We ran PBE on tetragonal LuCoGa5 in #123 (-3% uniaxial strain along [001], other dimensions held) and found that its mean nearest-neighbor separation is 2.581 angstrom, its shortest Co nearest-neighbour distance is 2.452 angstrom and its d_max from Co to its first coordination shell is 2.452 angstrom.
We ran PBEsol on Sc3BiO6 in R3 (+1% uniaxial strain along [0001]) and found that its lattice constant a is 5.486 angstrom, its c is 14.50 angstrom, its D_calc is 5.800 g/cm^3, its mean nearest-neighbor separation is 2.092 angstrom, its shortest Sc nearest-neighbour distance is 2.038 angstrom and its d_max from Sc to its first coordination shell is 2.203 angstrom.